Simulation summary

DFT (r2SCAN) run on interstitial H near the interface of nitrided SiO2 on Si(110), 5.1 Å into the amorphous SiO2 from interface 2, bonded to 1 O at charge +1, bonded to 1 Si at charge -1 (remark: one site in one model; one charge is only metastable; its depth differs with its charge; the same calculation in HSE06 missed its lab check) finished: defect level (+1/0) above E_V of silicon = 1.34 eV, defect level (0/-1) above E_V of silicon = -0.49 eV
hybrid DFT (HSE06) run on interstitial Si near the interface of HfO2/SiO2 on Si(001), 2.6 Å into the amorphous SiO2 from interface 1, the upper (001) face of Si against SiO2, bonded to 2 O at charge +2, bonded to 1 O + 2 Si at charge -2 (remark: one site in one model; one charge is only metastable; includes a wider rearrangement of the stack; the defect moves or rebonds away from this site; this method missed its lab check) finished: defect level (0/-1) above E_V of silicon = 1.28 eV, E_C − E_t (0/-1, Si) = -0.15 eV, trap energy E_T − E_V for the 0/-1 transition, with respect to the a-SiO2 valence band = 5.05 eV, trap depth below the conduction band of amorphous SiO2, 0/-1 transition = 2.42 eV, trap energy E_T − E_V for the 0/-1 transition, with respect to the a-HfO2 valence band = 4.48 eV, trap depth below the conduction band of amorphous HfO2, 0/-1 transition = 1.08 eV
hybrid DFT (HSE06) run on Si vacancy defect near the (111) Si/Si3N4 interface, 0.7 Å into the Si from interface 1, at a site bonded to 1 N + 3 Si (remark: one site in one model; a nearby site is lower; a lower state of another sort isn't counted; this method missed its lab check) finished: defect level (0/-1) above E_V of silicon = 0.79 eV, E_C − E_t (0/-1, Si) = 0.34 eV, trap energy E_T − E_V for the 0/-1 transition, with respect to the a-Si3N4 valence band = 2.28 eV, trap depth below the conduction band of amorphous Si3N4, 0/-1 transition = 2.17 eV
DFT (r2SCAN) run on Si vacancy defect near the (001) Si/HfO2 interface, 8.5 Å into the Si from interface 2, the lower (001) face of Si against HfO2, at a site bonded to 4 Si (remark: one site in one model; the same calculation in HSE06 missed its lab check) finished: defect level (0/-1) above E_V of silicon = 0.49 eV